Simulation summary

r2SCAN + spin-orbit coupling run on C7H5BrClNO2 (space group P1) finished: spin splitting of the valence band = 12 meV, valence-band spin-splitting strength αv = 0.07 eV Å, spin splitting ΔCB = 0.00 meV
r2SCAN + spin-orbit coupling run on C6H4N3Cl (space group P-1) finished: spin splitting of the valence band = 0.00 meV, valence-band spin-splitting strength αv = 0.00 eV Å, spin splitting ΔCB = 0.00 meV, conduction-band spin-splitting coefficient α = 0.00 eV Å
r2SCAN + spin-orbit coupling run on KSrNbSe4 (space group P2_1/m) finished: spin splitting of the valence band = 0.00 meV, valence-band spin-splitting strength αv = 0.00 eV Å, spin splitting ΔCB = 0.00 meV, conduction-band spin-splitting coefficient α = 0.00 eV Å
r2SCAN + spin-orbit coupling run on PbIn2F4 (space group I4/mmm) finished: spin splitting of the valence band = 0.00 meV, valence-band spin-splitting strength αv = 0.00 eV Å, spin splitting ΔCB = 0.00 meV, conduction-band spin-splitting coefficient α = 0.00 eV Å
r2SCAN + spin-orbit coupling run on hexabromodisilane (space group C2/m) finished: spin splitting of the valence band = 0.00 meV, valence-band spin-splitting strength αv = 0.00 eV Å, spin splitting ΔCB = 0.00 meV, conduction-band spin-splitting coefficient α = 0.00 eV Å
r2SCAN + spin-orbit coupling run on NaLiAc2Te4 (space group P2/m) finished: spin splitting of the valence band = 0.00 meV, valence-band spin-splitting strength αv = 0.00 eV Å, spin splitting ΔCB = 0.00 meV, conduction-band spin-splitting coefficient α = 0.00 eV Å
r2SCAN + spin-orbit coupling run on Ba7Cl2F12 (space group P-6) finished: spin splitting of the valence band = 0.00 meV, spin splitting ΔCB = 0.00 meV
r2SCAN + spin-orbit coupling run on Ra2LuBiO6 (space group Fm-3m) finished: spin splitting of the valence band = 0.00 meV, valence-band spin-splitting strength αv = 0.00 eV Å, spin splitting ΔCB = 0.00 meV, conduction-band spin-splitting coefficient α = 0.00 eV Å
r2SCAN + spin-orbit coupling run on Cu2HgGeTeS3 (space group Cm) finished: spin splitting of the valence band = 75 meV, valence-band spin-splitting strength αv = 1.8 eV Å, spin splitting ΔCB = 28 meV, conduction-band spin-splitting coefficient α = 1.2 eV Å
r2SCAN + spin-orbit coupling run on TlCu2Br2Cl (space group Cmcm) finished: spin splitting of the valence band = 0.00 meV, valence-band spin-splitting strength αv = 0.00 eV Å, spin splitting ΔCB = 0.00 meV, conduction-band spin-splitting coefficient α = 0.00 eV Å
r2SCAN + spin-orbit coupling run on C7H5NO5 (space group P-1) finished: spin splitting of the valence band = 0.00 meV, valence-band spin-splitting strength αv = 0.00 eV Å, spin splitting ΔCB = 0.00 meV, conduction-band spin-splitting coefficient α = 0.00 eV Å
r2SCAN + spin-orbit coupling run on Ti2(PO4)2(SeO4) (space group Cc) finished: spin splitting of the valence band = 0.00 meV, spin splitting ΔCB = 0.00 meV
r2SCAN + spin-orbit coupling run on RbLiBaF4 (space group Cmcm) finished: spin splitting of the valence band = 0.00 meV, valence-band spin-splitting strength αv = 0.00 eV Å, spin splitting ΔCB = 0.00 meV, conduction-band spin-splitting coefficient α = 0.00 eV Å
r2SCAN + spin-orbit coupling run on ThOBr (space group R-3m) finished: spin splitting of the valence band = 0.00 meV, valence-band spin-splitting strength αv = 0.00 eV Å, spin splitting ΔCB = 0.00 meV, conduction-band spin-splitting coefficient α = 0.00 eV Å
r2SCAN + spin-orbit coupling run on FrAt2 (space group C2/m) finished: spin splitting of the valence band = 0.00 meV, valence-band spin-splitting strength αv = 0.00 eV Å, spin splitting ΔCB = 0.00 meV, conduction-band spin-splitting coefficient α = 0.00 eV Å
r2SCAN + spin-orbit coupling run on MgTiN2 (space group Pnma) finished: spin splitting of the valence band = 0.00 meV, valence-band spin-splitting strength αv = 0.00 eV Å, spin splitting ΔCB = 0.00 meV, conduction-band spin-splitting coefficient α = 0.00 eV Å